Simulation summary

When Hf3ZnC2 (P6_3/mmc) is calculated with r2SCAN meta-GGA, the density is 11.47 g/cm³, the energy above competing phases is 52 meV/atom, the cohesive energy is 6.76 eV/atom and the states at Fermi level is 0.27 per eV per atom.